1. hydroxylated wurtzite ZnO(0001), with 5.6 bridging OH per nm², surface Zn atom (bonded to 4 O, and to O of the adsorbate; 1.2 Å below the adsorbate-free surface's top heavy atom; one of 2 alike) beside intact adsorbed hexafluoroacetylacetone (enol), coverage 0.92 per nm²: PBEsol ΔSCF on r2SCAN+rVV10 geometries (remark: its lab check passed, but had no case like this; the slab has an unscreened polarization field; the slab's own field lowers the top's lines by roughly 0.2 eV against the substrate's; a bond of the surface opens) Zn 2p3/2 CLS relative to the substrate component 0.12 eV